Calculated properties

Compound	Space group	Functional	Volume [Å^3/atom]
KSnF5	Cmcm	DFT (PBE)	19.1
Ca3La2Ir3O12	P-62m	DFT (PBE)	13.1